r2SCAN predicts that Os<sub>2</sub>AlSi in Fm-3m has a modulus of rigidity (G) of 131 GPa and an elastic modulus of 341 GPa.
r2SCAN gives SrYGe in I4/mmm a modulus of rigidity (G) of 33 GPa and an elastic modulus of 79 GPa.
r2SCAN gives Al<sub>7</sub>IrW<sub>12</sub>O<sub>48</sub> in P1 a modulus of rigidity (G) of 39 GPa and an elastic modulus of 93 GPa.
r2SCAN gives Zr<sub>4</sub>Fe<sub>6</sub>AlSi in P-3m1 a modulus of rigidity (G) of 89 GPa and an elastic modulus of 220 GPa.